{"compound": "trigonal ordered Hf0.5Ti1.5CAs(11-20) slab", "space_group": "P3m1, No. 156", "system": "6.4 Å thin film", "method": "PBEsol", "work function φ [eV]": 3.9}
{"compound": "Ba2SnGe", "space_group": "Amm2", "method": "MGGAC", "D(E) averaged from about 0.2 eV below to about 0.2 eV above EF [states/eV per atom]": 0.274, "mean Fermi speed [10⁵ m/s]": 2.971}
{"compound": "tetragonal ordered W0.75Mo0.25GeSi", "space_group": "P4mm, No. 99", "method": "r2SCAN+SOC", "D(E) averaged from about 0.4 eV below to about 0.4 eV above EF [states/eV per atom]": 0.164}
{"compound": "post-titanite CaGe2O5", "system": "point defect Ag_Ca, sublattice concentration 1/4", "method": "MGGAC", "theoretical maximum gap around the Fermi energy [eV]": 2.522, "theoretical electronic gap between occupied and empty levels [eV]": 0.022}